* second transition state in the aqueous cleavage of the Ge-H bond of Ge(GeH3)2(OH)-H (a cluster model of germanium) by F⁻, 3 further explicit waters, etchant at 1 mol/L, direct path with no adduct; at this point: H transfer: B3LYP-D4/C-PCM Ge-H distance (bond to the leaving group) 3.357 Å, magnitude of the imaginary frequency 1260 cm-1
* intermediate in the aqueous cleavage of the Ge-H bond of Ge(SiH3)(OH)2-H (a cluster model of SiGe) by HF2⁻, 3 further explicit waters, etchant at 1 mol/L, associative path; at this point: adduct: B3LYP-D4/C-PCM Ge-H distance (bond to the leaving group) 1.531 Å, Ge-F distance (new bond) 2.152 Å, angle between the new bond and the bond to the leaving group 85 degrees
* gaseous GeH(SiH3)⁻, doublet, anion of: hydrido(silyl)germanium: ωB97X-D3(BJ) Ge-H distance (center to ligand) 1.609 Å, Ge-Si distance 2.405 Å, H-Ge-Si angle 90 degrees
* transition state in the aqueous oxidation of the Ge-H bond of Ge(SiH3)2(OH)-H (a cluster model of SiGe) by H2O2, 3 further explicit waters, etchant at 1 mol/L, one-step oxidation; at this point: Ge-O forms, H-O forms, Ge-H breaks, O-O breaks and 3 H transfers: B3LYP-D4/C-PCM Ge-H distance (bond to the leaving group) 1.677 Å, magnitude of the imaginary frequency 917 cm-1, Ge-O distance (forming bond) 2.932 Å, angle between the forming bond and the bond to the leaving group 13 degrees
* gaseous GeH2(PMe3): PBE0-D3(BJ) Ge-H distance (centre to ligand) 1.593 Å, Ge-P distance (centre to ligand) 2.367 Å, intrinsic atomic orbital charge on the central Ge -0.24 e, Bader charge on the central Ge 0.60 e
* transition state in the aqueous cleavage of the Ge-H bond of GeH(GeH3)(OH)-H (a cluster model of germanium) by HF, 3 further explicit waters, etchant at 1 mol/L, direct path with no adduct; at this point: Ge-F forms, Ge-H breaks and 4 H transfers: B3LYP-D4/C-PCM Ge-H distance (bond to the leaving group) 1.834 Å, magnitude of the imaginary frequency 1047 cm-1, Ge-F distance (forming bond) 1.926 Å, angle between the forming bond and the bond to the leaving group 172 degrees
* gaseous GeHMeCl2⁺, doublet, cation of: dichloro(methyl)germane: ωB97X-D3(BJ) Ge-H distance (center to ligand) 1.515 Å, Ge-C distance 1.906 Å, Ge-Cl distance (center to ligand) 2.208 Å, C-Ge-Cl angle 113 degrees, C-Ge-H angle 128 degrees, Cl-Ge-Cl angle 73 degrees
* activated complex through which GeH4 and SiH3N(CH3)2 exchange ligands in the gas phase to form GeH3N(CH3)2 and SiH4, reaction path with 2S+1 = 1: ωB97X-D3(BJ) Ge-H distance (breaking bond) 1.83 Å, Ge-H Mayer bond order (breaking bond) 0.44, Si-N distance (breaking bond) 1.86 Å, Si-N Mayer bond order (breaking bond) 0.74, Ge-N distance (forming bond) 2.03 Å, Ge-N Mayer bond order (forming bond) 0.57
* transition state in the aqueous cleavage of the Ge-H bond of GeH3-H by F⁻, 3 further explicit waters, etchant at 1 mol/L, direct path with no adduct; at this point: Ge-F forms, Ge-H breaks and H transfer: B3LYP-D4/C-PCM Ge-H distance (bond to the leaving group) 2.068 Å, magnitude of the imaginary frequency 642 cm-1, Ge-F distance (forming bond) 1.884 Å, angle between the forming bond and the bond to the leaving group 177 degrees
* second transition state in the aqueous oxidation of the Ge-H bond of GeF3-H by HO2⁻, 3 further explicit waters, etchant at 1 mol/L, multistep oxidation; at this point: 4 H transfers: B3LYP-D4/C-PCM Ge-H distance (bond to the leaving group) 1.523 Å, magnitude of the imaginary frequency 513 cm-1
* intermediate in the aqueous oxidation of the Ge-H bond of GeH(GeH3)F-H (a cluster model of germanium) by HO2⁻, 3 further explicit waters, etchant at 1 mol/L, multistep oxidation; at this point: adduct: B3LYP-D4/C-PCM Ge-H distance (bond to the leaving group) 1.539 Å, Ge-O distance (new bond) 2.022 Å, angle between the new bond and the bond to the leaving group 94 degrees
* intermediate in the aqueous cleavage of the Ge-H bond of Ge(OH)3-H by water, 3 further explicit waters, in pure water, associative path; at this point: adduct: B3LYP-D4/C-PCM Ge-H distance (bond to the leaving group) 1.537 Å